Within DD-PBE0 on HSE06 geometries, Te on O's site in monoclinic HfO2 (P21/c) (charge -1, spin 1/2, on the O site with 3 Hf at a mean 2.08 Å, about C1 symmetry, nucleus: Hf with 6 O at 2.10 to 2.24 Å and 1 Te at 2.58 Å, with the most spin) (remark: hardly checked against measurements for such a metal; the orbital term is left out, and may be large; the isotropic part lacks core polarization) is found to have an isotropic ¹⁷⁷Hf hyperfine coupling a of -23.3 MHz and an axial ¹⁷⁷Hf hyperfine coupling b (A∥ = a + 2b) of -7.60 MHz.